formula & symmetry & system & functional & remark & average electron effective mass [m₀] \\
\hline
In$_{2}$N$_{3}$Y & C2/c, monoclinic & -3% biaxial strain parallel to (001) & PBEsol & - & 0.15 \\
HfZr2O6 & P-3m1 & - & PBEsol & - & 0.83 \\
GaAl2N3 & P3m1 & +2% uniaxial strain along [0001] & r2SCAN+D3(BJ) & - & 0.26 \\
MgCdS2 & R-3m & -2.4% uniaxial strain along [11-20] & PBE+SOC & doubtful & 0.29 \\
AsNbS$_{4}$ & I$\bar{4}$, tetragonal & - & PBE+D3(BJ) & - & 0.86 \\
NbReS$_{8}$W$_{2}$ & Pmm2, orthorhombic & uniaxial ε_[001] = +1.6%, ε$_{⊥}$ = 0 & GFN1-xTB (tight binding) & doubtful: it relaxed to a cell whose proportions differ from the given one's by over 8% & 1.95 \\
Al$_{2}$GaIn$_{2}$N$_{8}$Y$_{3}$ & Cm, monoclinic & [100] axis strained uniaxially by -2.4% & r2SCAN & - & 0.53 \\
selenium & P3$_{1}$21, trigonal & +1.5% biaxial strain parallel to (0001) & LDA & - & 0.08 \\
thallium carbonate & P6$_{3}$/mcm, hexagonal & - & PBEsol & - & 0.34 \\
cubic perovskite yttrium orthoaluminate & - & - & r2SCAN & - & 0.47 \\
CaP$_{2}$Zn$_{2}$ & P$\bar{3}$m1, trigonal & under biaxial strain of +1.5% in the (11$\bar{2}$0) plane, other dimensions fixed & PBE+D3 & - & 0.33 \\
clinopyroxene MgGeO3 & C2/c & - & PBE & - & 0.35 \\
Al$_{3}$Ga$_{3}$O$_{12}$W & R3, rhombohedral & - & PBE & doubtful & 5.07 \\
CdGaInO$_{4}$ & Imma, orthorhombic & -1.5% biaxial strain parallel to (100) & PBE & - & 0.17 \\
MgAl2SnO6 & R32 & at 4 GPa & SCAN & - & 0.37 \\
In4Te2SeS & P3m1, No. 156 & - & r2SCAN+D3(BJ) & doubtful: the gap is so narrow that the bands may be inverted & 0.07 \\
CrNaSe$_{2}$ & R$\bar{3}$m, rhombohedral & [1$\bar{1}$00] axis strained uniaxially by +0.75% & PBEsol & doubtful & 0.36 \\
InN$_{7}$Sc$_{3}$Y$_{3}$ & R3m, rhombohedral & - & PBE & - & 0.31 \\
LuO$_{3}$Y & R3c, rhombohedral & [11$\bar{2}$0] axis strained uniaxially by +1.5% & PBE & - & 0.45 \\
AlBN$_{2}$ & Pmc2$_{1}$, orthorhombic & [100] axis strained uniaxially by +1% & r2SCAN & - & 0.67 \\
Ga6P5As & Cm & - & WC & doubtful & 0.23 \\
Hf$_{3}$O$_{8}$Zr & Amm2, orthorhombic & with the lattice vectors of Hf$_{3}$TiO$_{8}$ & LDA & - & 0.95 \\
lanthanum lutetium oxide & P3m1, trigonal & - & RPBE & doubtful & 1.33 \\
S$_{3}$Se$_{5}$Sn$_{4}$ & Cm, monoclinic & -1% biaxial strain parallel to (010) & LAK & - & 0.36 \\